SnGeSiO6 [No. 149] by SOGGA11 -> softest optical mode frequency at q = 0 (negative if unstable) 199.7 cm-1